Simulation summary

Calculations on ordered Mg0.25Zn0.75Se0.5Te0.5 [#156] with PBEsol yield an elastic Debye temperature θD of 225.9 K. With LDA, we obtain for Rb3ClBr2 [P-3m1] an elastic Debye temperature θD of 162.4 K. Calculations on rubidium carbodiimide [#12] with PBEsol yield an elastic Debye temperature θD of 212.8 K. With HSE06, we obtain for Sr4ZnS5 [#139] an elastic Debye temperature θD of 332.2 K. With PBEsol, we obtain for Hf2PdSi2 [#71] an elastic Debye temperature θD of 401.9 K. Calculations on Ca4AsTe2Cl [#139] with PBEsol yield an elastic Debye temperature θD of 268.8 K. Calculations on SrLa2S2H4 [#139] with PBEsol+D3(BJ)+SOC yield an elastic Debye temperature θD of 404.3 K. With PBEsol, we obtain for ordered Hf0.25Zr0.75Zn [#229] an elastic Debye temperature θD of 316.0 K.